Calculations on the Ca(i) defect in HfO2 (#29) (ground-state configuration along the migration path) with r²SCAN (remark: depends on the cell's size; a rival form or path lies close; not checked against measurements) yield a min eig(P_ij), elastic dipole tensor, q = +2, E_F − E_VBM = 0 (positive for expansion) of 24.9 eV, an intermediate principal value of the elastic dipole tensor (positive = expansive) for charge state +2, Fermi level at the VBM of 26.2 eV and a maximum principal elastic dipole, charge +2, E_F − E_VBM = 0 (positive for expansion) of 32.5 eV.